DFT results

DD-PBE0 on HSE06 geometries run on wurtzite aluminium nitride in No. 186, vacancy–zirconium complex (v(N)–Zr(Al)), charge 0, spin 1, about Cs symmetry, nucleus: Al with 4 N at 1.88 to 1.90 Å, 3.31 Å from the atom with the most spin, mean of 2 alike (remark: the isotropic part lacks core polarization) finished: isotropic ²⁷Al hyperfine coupling a = 4.90 MHz, axial ²⁷Al hyperfine coupling b (A∥ = a + 2b) = 0.59 MHz